First-principles data

Cs2LiAlCl6 (cesium lithium aluminum chloride) (space group No. 225) by r2SCAN+rVV10 → maximum phonon frequency ω_max at the Gamma point (no NAC) 335 cm⁻¹, dominant Raman peak position (120–400 cm⁻¹ window) 293 cm⁻¹, scattering efficiency S of the strongest band at Raman shifts from 120 to 400 cm⁻¹ 51.0 10⁻⁹ per cm and steradian, combined scattering efficiency of all Raman peaks from 120 to 400 cm⁻¹ (longitudinal optical phonons omitted) 80.3 10⁻⁹ per cm and steradian, peak area of the strongest Raman mode in the 120–400 cm⁻¹ region normalized to the area of the entire spectrum 59 %